Calculated properties

At the r2SCAN on r2SCAN+rVV10 geometries level, a C atom (bonded to H and 2 O) of intact adsorbed HCOOH on bare (110) face of In$_{0.5}$Ga$_{0.5}$As (adsorbed at an areal density of 0.69/nm²) (remark: the alloy is an ordered stand-in) shows a Q$_{Bader}$ of C (ground state) of 1.63 e.
At the HSE06-D3(BJ)//r2SCAN+rVV10 level, the etch step *GaCl + Cl2(g) → *GaCl-Cl + Cl (on 1 As), where Cl is shared with Ga (Cl2 splitting its Cl-Cl bond; once the site has reacted with 1 Cl2) on bare GaAs(110) (1.35 nm² cell) (remark: its k-points omit Γ, so the gap may be too wide; the molecule first splits at other atoms; the saddle covers only a later part of the step) shows a theoretical thin-slab energy gap at the reaction saddle point, taking surface states into account of 1.98 eV.
At the r2SCAN on PBEsol geometries level, randomly placed Ir atoms on Ni sites in NiAl (space group Pm-3m) (2.8 per 100 lattice sites, or 6% of the Ni sites) shows a density of states at the Fermi level of 0.40 states/(eV atom).
At the optB88-vdW//rev-vdW-DF2 level, the reaction Ti(CH3)2Cp2(g) + SiH4(g) → TiSi(s) + 16/7 CpH(g) + 2 H2(g) + 4/7 CH4(g) (remark: this method missed its lab check, putting depositions too far uphill) shows a ΔE$_{elec}$ of reaction of 0.79 eV, a reaction Gibbs energy at 200 °C with all gaseous species at partial pressures of 1 bar of -1.14 eV, a reaction Gibbs energy at 300 °C with all gaseous species at partial pressures of 1 bar of -1.51 eV and a reaction Gibbs energy at 400 °C with all gaseous species at partial pressures of 1 bar of -1.87 eV.
According to PBEsol + non-self-consistent spin-orbit coupling on rescaled r2SCAN geometries, a free-standing 0.73 nm thick (100) film of OsSi (space group Pm-3m, no. 221) (5-atomic-layer slab, Si termination on both surfaces, 300 K, current ∥ [010]) (remark: not checked against measurements; a lower magnetic state may have been missed; functionals differ widely on its moments) has a Sharvin conductance per unit width of 8.33 G₀/nm, a Sharvin conductance per unit cross section G$_{Sh}$/A of 0.879 ×10¹⁵ S/m², a ballistic conductance per area normalized to the bulk value of 2.48 and a σ/σ$_{bulk}$ in the constant relaxation time approximation with τ = τ$_{bulk}$ of 0.940.
According to HISS + one-dimensional multiphonon theory with HSE06 coupling, the tin–lithium complex (Sn$_{\mathrm{In}}$–Li$_{\mathrm{Zn}}$) in InGaZnO$_4$ (space group P2/m, no. 10) (with an ordered cation distribution, In sublattice site surrounded by 6 O at 2.19 Å on average, net spin moment 1 μB when the charge is +1 and 0 μB when it is 0, in a metastable geometry when it is +1) (remark: the pair isn't bound at some charges; other routes probably dominate; such values missed their lab check badly, and real capture can be far faster) has a direct nonradiative multiphonon electron capture cross section at T = 300 K, initial charge state +1 of 1.3e-23 cm².
At the LAK on r2SCAN geometries level, Pb-doped 3C-SiC (F-43m) with 3.12% of the C sites substituted (1.5×10²¹ cm⁻³) (periodic array of neutral dopants, at the undoped r2SCAN lattice, no spin-orbit coupling) (remark: not checked against measurements) shows a doped-to-undoped conduction band velocity ratio at the filling level for one electron per dopant, corrected for supercell band folding of 1.04, a spectral weight retained by the unfolded CB at the energy that one electron per dopant would fill it to of 72 %, a projection of the conduction band onto Pb atoms at the Fermi energy for one electron per dopant atom of 6.3 % and a contribution of the replaced host atom to the conduction band before doping, at the Fermi level for one electron per dopant of 0.8 %.
At the r2SCAN+rVV10 level, a C atom (bonded to O and Co; one of 5 alike) of intact adsorbed dicobalt hexacarbonyl tert-butylacetylene on pristine monoclinic ZrO$_2$(-111) (adsorbed at an areal density of 0.75/nm²) (remark: at best metastable, as a reacted form is lower) shows a carbon–oxygen bond length of 1.14 Å, a carbon–cobalt bond length of 1.76 Å and a height along the surface normal, measured from the adsorbate-free slab's topmost heavy atom of 4.2 Å.
At the PBEsol level, Gd-substituted GaN in the layered hexagonal phase, kept flat, with Gd at 33.3% cation-site occupancy (on a wurtzite-phase (0001) template at -1% epitaxial strain, single quasirandom Ga$_{32}$Gd$_{16}$N$_{48}$ supercell) (remark: not checked against measurements) shows a unit-cell parameter a of 3.371 Å and a c-axis lattice constant of 5.525 Å.
At the r²SCAN level, an O atom (bonded to 3 Ga; 1.81 Å from the defect) at interstitial H (charge +1; as a hydroxyl; nearest metals Ga at 2.4 Å, Ga at 2.5 Å, Ga at 2.8 Å, Ga at 3.0 Å and Ga at 3.1 Å) in Ga$_2$O$_3$ (amorphous) (remark: not checked against measurements; a learned potential made the glass; includes a lasting rearrangement of the glass; without the cell's charged background, about 0.2 eV higher per unit of positive charge; with the core hole its sign may differ) shows an O 1s BE shift (initial state only) vs. mean O BE of the defect-free film of 0.22 eV and an initial-state oxygen 1s core-electron binding energy minus that of the same atom without the defect of 0.39 eV.
According to PBEsol (partly with r2SCAN force constants) + T-matrix and Boltzmann transport, platinum in an interstitial position (Pt$_{\mathrm{i}}$) in w-AlN (defect charge q = 0, orientation-averaged) (remark: the same calculation in r2SCAN missed its lab check) has a defect concentration for a 10% reduction in lattice thermal conductivity at 300 K of 1e+18 cm^-3 and a defect concentration for a 50% reduction in lattice thermal conductivity at 300 K of 2e+19 cm^-3.
At the HSE06 level, a phosphorus antisite on the indium site (P$_{\mathrm{In}}$) in zinc-blende InP (charge +1, spin 1/2, about C3v symmetry, nucleus: P with 1 P at 2.28 Å and 3 In at 2.62 to 2.66 Å, 3.98 Å from the atom with the most spin, mean of 3 alike) (remark: its structure isn't quite that of the measured centre; the isotropic part lacks core polarization) shows a smallest-magnitude principal value of the ³¹P hyperfine tensor of 63.6 MHz, a ³¹P principal hyperfine coupling constant (intermediate in magnitude) of 66.9 MHz and a ³¹P A-tensor principal component of greatest magnitude of 124 MHz.
At the r2SCAN+rVV10 level, the band of the symmetric C-H stretch of CH3 bonded to C (2 modes per cell) at the reacting site after the step Cu(acac)2 → Cu(acac)* + acac* on Ru(0001) with no preadsorbed species (1.0 nm² supercell) (remark: not checked against measurements; the product may have lower forms) shows an IR band intensity per simulation cell (electric field along the surface normal) of 2.3 km/mol.
At the ωB97X-D3(BJ) level, the product complex (PC) for the ligand exchange MoCl$_5$(g) + Al(C$_2$H$_5$)$_3$(g) → Mo(C$_2$H$_5$)Cl$_4$(g) + Al(C$_2$H$_5$)$_2$Cl(g) (S = 1/2) shows a total spin population on the atoms of the first reactant of 1.05.
According to rev-vdW-DF2, the band of the symmetric N-H stretch of NH2 bonded to Si (one mode per cell) at the reacting site after the step NH3(g) → NH2* + H* (at two bonded surface atoms (bare Si and bare Si)) on otherwise H-saturated Si(110) surface (1.3 nm² supercell) (remark: not checked against measurements; the product may have lower forms) has an IR band intensity per simulation cell (electric field along the surface normal) of 1.0 km/mol.
According to r²SCAN, a palladium atom occupying a cadmium lattice site (Pd$_{\mathrm{Cd}}$) in sphalerite-type CdTe (μ$_{tot}$(q = +1) = 3 μB, μ$_{tot}$(q = 0) = 2 μB) (remark: such energies were too low in their lab check) has a vertical optical emission energy, conduction band to defect, charge +1 before capture of 0.89 eV and an E$_{abs}$ for hole photoemission to the valence band from q = +1 (vertical) of 0.29 eV.
According to r2SCAN with HSE06 band edges, palladium in an interstitial position (Pd$_{\mathrm{i}}$) in ordered Ga$_{0.25}$Al$_{0.75}$P (space group P-43m, no. 215) (ordered alloy, at the chemical-potential limit that minimizes the defect formation energy, μ_Pd = -0.74 eV referenced to the element) (remark: a lower state may be missing; the defect may not keep this charge in a larger cell; an unsure finite-size correction; not checked against measurements) has a defect formation energy at the valence band maximum (q = +3) of 2.00 eV.
According to HSE06, rhodium at a substitutional site (Rh$_{\mathrm{C}}$) in diamond (C) (μ$_{tot}$(q = +1) = 0 μB, μ$_{tot}$(q = 0) = 1 μB) has a total mass-weighted distortion ΔQ (+1/0) of 1.44 amu^½ Å and a ΔR$_{max}$ between charge states +1 and 0 of 0.14 Å.
According to r2SCAN+rVV10//rev-vdW-DF2, MoCl$_4$* + SiH$_3$* → MoCl$_3$* + SiH$_3$Cl* on the Mo/Si-terminated tetragonal MoSi$_2$(110) surface (remark: this method puts whole depositions too far uphill) has a reaction energy relative to isolated adsorbed species, without coadsorbate interactions of 0.42 eV.
At the PBEsol on HSE06 geometries level, the zirconium–yttrium complex (Zr$_{\mathrm{Hf}}$–Y$_{\mathrm{Hf}}$) in monoclinic HfO$_2$ (charge 0, spin 1/2, about C1 symmetry, nucleus: Y with 7 O at 2.16 to 2.37 Å, part of the defect, 2.37 Å from the atom with the most spin) (remark: the isotropic part lacks core polarization) shows an A$_{iso}$(⁸⁹Y) of 2.25 MHz and an Y-89 axial HFCC b (A∥ = a$_{iso}$ + 2b) of -0.03 MHz.
At the transition-state theory on RPBE with r2SCAN+rVV10's prefactor level, a Rh adatom on W(100) (remark: the same calculation in r2SCAN+rVV10 missed its lab check on barriers) shows a jump rate per path along the easiest diffusion direction at 25 °C of 0.011 s⁻¹, a jump rate per path along the easiest diffusion direction at 100 °C of 8.0 s⁻¹, a jump rate per path along the easiest diffusion direction at 250 °C of 15000 s⁻¹ and a jump rate per path along the easiest diffusion direction at 400 °C of 940000 s⁻¹.
At the G0W0@ωB97X-D3(BJ)//ωB97X-D3(BJ) level, gaseous As(iPr)3 (name: triisopropylarsine) shows an E$_B$ of occupied level 7 (numbered from the HOMO, degenerate levels grouped) of 14.2 eV, an E$_B$ of occupied level 8 (numbered from the HOMO, degenerate levels grouped) of 14.8 eV, an E$_B$ of occupied level 9 (numbered from the HOMO, degenerate levels grouped) of 15.3 eV, an E$_B$ of occupied level 10 (numbered from the HOMO, degenerate levels grouped) of 15.7 eV, an E$_B$ of occupied level 11 (numbered from the HOMO, degenerate levels grouped) of 17.0 eV and an E$_B$ of occupied level 12 (numbered from the HOMO, degenerate levels grouped) of 19.1 eV.
According to rev-vdW-DF2, AlH3(N(CH3)3) adsorbed on Al-terminated Al3Ta(110) precovered with 15.1 F per nm² (1.4 nm² surface supercell) (remark: the surface itself rearranges; the layer rearranges into a lower form than its reference; an adsorbed state may be short-lived; the layer has a lower arrangement that the search missed; the search may have missed a lower arrangement of the layer; may include a further rebuilding of the surface) has a Bader charge on the adsorbate (net) of 0.18 e, an adsorption-induced work function shift Δφ of -1.48 eV and a top harmonic vibrational frequency of the adsorbed species of 3120 cm^-1.
At the r²SCAN level, a Zn atom (bonded to 4 O; 3.70 Å from the defect) at an O vacancy (charge +2; the missing O was bonded to 4 Zn; nearest metals Zn at 2.0 Å, Zn at 2.2 Å, Zn at 2.6 Å, Zn at 2.9 Å and Zn at 3.3 Å) in a-Ga-Zn-O (cation ratio Ga:Zn = 1:5) (remark: such values missed their lab check; a learned potential made the glass) shows a ⁶⁷Zn NMR quadrupolar coupling parameter C_Q of -29.3 MHz and an EFG asymmetry parameter η of 0.88.